{"formula": "Pd2Si", "sg": "P-62m", "case": "dissolved Mg, rich limits set by the pure elements or spontaneous vacancies, ignoring other compounds", "xc": "RPBE on r2SCAN geometries", "remark": "the same calculation in r2SCAN missed its lab check; this route is in doubt", "equilibrium activation energy Q for diffusion via Pd vacancies in the Pd-rich limit, measured from its lowest-energy site [eV]": 4.35, "Q (V_Pd mechanism, equilibrium, Si-rich, from the most stable site) [eV]": 1.49}